[r2SCAN meta-GGA] bixbyite In2O3 (Ia-3), Se on O's site, net spin 1 μB at charge +5 and 0 μB at charge +4 (remark: it has rearranged away from the named sites; one charge is never the lowest (negative U); an unsure charge correction; one charge would lose its carrier to a band; the host also self-traps holes; from an extrapolated curve; such barriers missed their lab check, and real ones can be far lower): Marcus hole-capture barrier, q = +4 = 0.54 eV
[HSE06 hybrid DFT] monoclinic HfO2 (P21/c), Ba on Hf's site next to a vacancy of O, charge -1, spin 1/2, on the O site with 3 Hf at a mean 2.08 Å, about C1 symmetry, nucleus: Hf with 6 O at 2.07 to 2.19 Å, with the most spin: N↑ − N↓ in the atom's Voronoi cell = 0.293 electrons, spin-up minus spin-down s occupation in the atom's PAW sphere = 0.007 electrons, local p-channel spin population (PAW-sphere projection) = 0.010 electrons, integrated d spin density inside the atomic PAW sphere = 0.129 electrons